First-principles data

dried amorphous SiO2, with strained, exposed Si and 1.4 free OH per nm², Si atom (bonded to 3 H and N) of intact adsorbed SiH3(NiPr2), coverage 0.69 per nm² by r2SCAN ΔSCF on r2SCAN+rVV10 geometries (remark: not checked against measurements; one small patch, and a learned potential made the glass; the surface is metastable, as it has a lower form; at best metastable, as a reacted form is lower) => Si 2p3/2 core-level shift with respect to gaseous SiH₃(NiPr₂) (its Si bound to 3 H and N) 0.92 eV, initial-state part of the Si 2p3/2 shift (relative to Si bonded to 3 H and N in gaseous SiH3(NiPr2)) 1.71 eV, final-state (screening) part of the Si 2p3/2 shift (relative to Si bonded to 3 H and N in gaseous SiH3(NiPr2)) -0.79 eV
clean (0001) surface of ruthenium, Si atom (in C5H16NSi2; bonded to N and 3 C) of reacted SiMe3(NHSiMe3) (split into C5H16NSi2 (on Ru) and CH3 (on Ru)), coverage 0.99 per nm² by PBEsol ΔSCF on r2SCAN+rVV10 geometries (remark: not checked against measurements; other products may be lower) => core-level Si 2p3/2 binding-energy shift (relative to Si bonded to N and 3 C in gaseous SiMe3(NHSiMe3), after adding the adsorbate-free surface's work function) 0.03 eV
OH-terminated amorphous Al₂O₃ (7.2 OH nm⁻²), Si atom (bonded to 4 I, and to O of the surface) of intact adsorbed SiI4, coverage 0.90 per nm² by PBEsol ΔSCF on r2SCAN+rVV10 geometries (remark: not checked against measurements; one small patch, and a learned potential made the glass; the surface is metastable, as it has a lower form; at best metastable, as a reacted form is lower) => Si 2p3/2 binding energy shift relative to Si bonded to 4 I in gas-phase SiI₄ -1.75 eV